Calculated properties

rhombohedral AgTi$_4$Se$_8$ (R$\bar{3}$m) by r2SCAN => states at the Fermi level per eV per atom of its element (Ag 4d) 0.024, states at the Fermi level per eV per atom of its element (Ti 3d) 0.97, states at the Fermi level per eV per atom of its element (Se 4p) 0.081
CsLaMgSe3 (Cmcm) by r2SCAN+rVV10 => quadrupole coupling size (La) 37.4 MHz, highest NQR line (La) 7.87 MHz, field gradient Vzz (Mg) -1.41 ×10²¹ V/m², field gradient's asymmetry (Mg) 0.24, quadrupole coupling size (Mg) 6.79 MHz, highest NQR line (Mg) 2.01 MHz